Calculated properties

Within DFT-PBEsol, Cd6S5Se [#21] is found to have a min. optical phonon freq. at Γ (imag. as negative) of 45.63 cm^-1.
Within PET-MAD-S 1.6 (machine-learned potential), mohite (dicopper tin trisulfide) (at 9 GPa) is found to have a min. optical phonon freq. at Γ (imag. as negative) of 35.18 cm^-1.
Within hybrid DFT (HSE06), the Co-Ni compound Co3Ni [#221] (at 4.5 GPa) is found to have a min. optical phonon freq. at Γ (imag. as negative) of 199.6 cm^-1.
Within MACE-MPA-0+D3(BJ) (machine-learned potential), In2BP3 [Imm2] is found to have a min. optical phonon freq. at Γ (imag. as negative) of 59.25 cm^-1.
Within MACE-MPA-0 (machine-learned potential), potassium barium tin iodide (K2BaSnI6) [#146] (-0.8% uniaxial deformation along [11-20]) is found to have a min. optical phonon freq. at Γ (imag. as negative) of 28.39 cm^-1.
Within SevenNet-0 (machine-learned potential), hafnium nickel silicide (HfNi2Si2) [#139] (at 10 GPa) is found to have a min. optical phonon freq. at Γ (imag. as negative) of 110.0 cm^-1.
Within DFT-PBEsol, vanadium selenide (V3Se) [#223] (in the Nb3Se lattice) is found to have a min. optical phonon freq. at Γ (imag. as negative) of 52.15 cm^-1.
WC-type zirconium monosulfide [#187] ((10-10) in-plane biaxial strain of -2%) was studied in HISS, where its min. optical phonon freq. at Γ (imag. as negative) equals 351.7 cm^-1.
the Au-Cu compound AuCu5 [#189] was studied in hybrid DFT (HSE06), where its min. optical phonon freq. at Γ (imag. as negative) equals 82.49 cm^-1.
cadmium lead sulfide (CdPbS2) [#123] was studied in hybrid DFT (HSE06), where its min. optical phonon freq. at Γ (imag. as negative) equals -32.74 cm^-1.
the Mo-Rh compound MoRh5 [#189] was studied in PET-OMAD-S (machine-learned potential), where its min. optical phonon freq. at Γ (imag. as negative) equals 163.6 cm^-1.
Within PET-OMAD-S (machine-learned potential), ordered Y3Al0.5Ga0.5Se2 [#12] ((001) biaxial strain, ε∥ = +1.5%, ε⊥ = 0) is found to have a min. optical phonon freq. at Γ (imag. as negative) of 61.25 cm^-1.
Within DFT (r2SCAN), magnesium scandium tin oxide (MgSc2SnO6) [#146] is found to have a min. optical phonon freq. at Γ (imag. as negative) of 192.7 cm^-1, a mean clamped-ion dielectric constant of 3.987, a directionally averaged long-wavelength refractive index of 1.997 and an optical birefringence (extraordinary minus ordinary) of -0.054.
Within PET-OMat-S (machine-learned potential), Ga2Al5As5P2 [#160] is found to have a min. optical phonon freq. at Γ (imag. as negative) of 40.07 cm^-1, a direction-averaged lattice contribution to the thermal conductivity at 300 K of 43.17 W m⁻¹ K⁻¹, a lattice thermal conductivity κ⊥ (normal to c) at 300 K of 45.48 W m⁻¹ K⁻¹, a c-axis lattice thermal conductivity at 300 K of 38.57 W m⁻¹ K⁻¹ and an isotropic average of the lattice thermal conductivity tensor at 300 K in the absence of isotopic disorder of 43.70 W m⁻¹ K⁻¹.
Within BEEF-vdW, the V-Mo compound VMo2 [#139] is found to have a min. optical phonon freq. at Γ (imag. as negative) of 199.3 cm^-1.
the Zr-Fe-In compound Zr6FeIn2 [#189] was studied in SevenNet-l3i5 (machine-learned potential), where its min. optical phonon freq. at Γ (imag. as negative) equals 57.73 cm^-1.